Simulation summary

Task: estimate the RPBE on r2SCAN+rVV10 geometries result for Zr adatom on free-standing 1L 1H-MoTe<sub>2</sub> with one top-face Te atom exchanged for O (remark: not checked against measurements; assumes that the spin changes freely; at its deepest site the atom has taken the place of one Mo, which it pushed off).
Answer: permeation barrier across the sheet, referenced to the lowest-energy site 3.86 eV

Q: What does HSE06+rVV10 on r2SCAN+rVV10 geometries give for a lone Nb atom on free-standing graphene with a N–O alternately co-doped double vacancy (4 rim atoms substituted) (remark: not checked against measurements; leaving the opening costs more)?
A: The permeation barrier across the sheet, referenced to the lowest-energy site is 2.82 eV.

Q: What does r2SCAN+rVV10 give for one Pd atom on free-standing monolayer GaS with one S vacancy in the upper face (remark: not checked against measurements)?
A: The permeation barrier across the sheet, referenced to the lowest-energy site is 3.12 eV.

Q: What does r2SCAN+rVV10 give for single Zn atom on unsupported 1H-phase MoTe<sub>2</sub> monolayer with one Mo atom removed (remark: not checked against measurements)?
A: The permeation barrier across the sheet, referenced to the lowest-energy site is 2.21 eV.